1. MgCuAgSiSe4 in I-4: r2SCAN mean atomic volume 23.5 Å³ per atom
2. L12 PtPd3 in Pm-3m: PBEsol+DMFT largest long-lived d-shell local moment in the paramagnetic state 0.091 μB, maximum instantaneous local moment of a d shell 0.743 μB, QP mass enhancement 1.121
3. cubic MgZrIrCo in F-43m, under biaxial strain of +1.5% in the (110) plane: HSE12 (remark: without LO-TO splitting) highest optical phonon frequency at Γ 321 1/cm
4. cubic Pt4In7Sn in P-43m: PET-OMAD-S (machine-learned potential) Hill shear modulus 26.73 GPa, Hill Young's modulus E_H 73.52 GPa, maximum zone-centre phonon frequency ω_max of the modelled cell 169.6 1/cm, enthalpy of mixing ΔH_mix from the Fm-3m end members PtSn2 and PtIn2 -12.24 meV/atom, ν (Hill average) 0.375, aggregate compressional wave velocity V_P 3.503 km s⁻¹
5. rhombohedral In5N2PAs2 in R3m, under biaxial strain of +1.6% in the (0001) plane: HISS mean atomic volume 22.3 Å³ per atom
6. ScHf2N3 in Immm: BEEF-vdW electronic density of states near the Fermi level (within about 0.2 eV) 0.258 states/eV per atom
7. InGa3P2Sb2 in Pm, -4.5% uniaxial strain along [100]: SevenNet-l3i5 (machine-learned potential) ΔE vs. the undeformed cell 12.84 meV/atom, longitudinal stress in uniaxial tension (+) or compression (−) -3.440 GPa
8. trigonal VSnS2Se2 in P-3m1: HSE06 (remark: doubtful: it includes the strain energy of another functional's geometry) formation energy from the elements -0.61 eV atom⁻¹
9. monoclinic MgZnHfO4 in Cm: SevenNet-l3i5+D3(BJ) (machine-learned potential) formation energy from the elements -2.68 eV atom⁻¹
10. tetragonal VNi6Bi in P4/mmm, under biaxial strain of -3% in the (001) plane: HSE06 calculated energy band gap 0.00 eV
11. orthorhombic ordered Nb3Mo0.5W1.5 in Amm2: HSE06 formation energy from the elements -0.06 eV atom⁻¹
12. MgTiRhIn in F-43m: PBEsol m_h* (harmonic average over directions) 0.936 m₀, Hill shear modulus 39.14 GPa, Hill Young's modulus E_H 106.8 GPa, C11 151.6 GPa, C12 120.3 GPa
13. rhombohedral Na4RaP2 in R-3m, -2% [1-100] uniaxial strain: HSE06 (remark: without LO-TO splitting) highest optical phonon frequency at Γ 253 1/cm
14. monoclinic TiAg2Al3 in Pm: r2SCAN+SOC electronic density of states near the Fermi level (within about 0.2 eV) 0.348 states/eV per atom
15. tetragonal Fr2WOCl5 in I4mm, ε_biax = +3% in the (001) plane, all other strains zero: PBEsol (remark: doubtful: the cell may not be fully relaxed; without LO-TO splitting) highest optical phonon frequency at Γ 953 1/cm
16. orthorhombic La2MnCoSi6 in Amm2, ε_biax = -2.25% in the (001) plane, all other strains zero: HSE06 electronic density of states near the Fermi level (within about 0.2 eV) 0.265 states/eV per atom, ΔE vs. the undeformed cell 15.61 meV/atom, avg. in-plane stress (+ = tension) -6.898 GPa